{"formula": "an O vacancy with added NH near the interface of amorphous Al2O3 on bixbyite In2O3(001)", "case": "0.1 Å into the amorphous Al2O3 from interface 1", "xc": "DFT (r2SCAN)", "remark": "one site in one model; shallow levels aren't counted", "stable charge state with the Fermi level at the valence band maximum of bixbyite In2O3 [e]": 1, "charge state of lowest formation energy with E_F at the CBM of In2O3 in the bixbyite structure [e]": 0.00}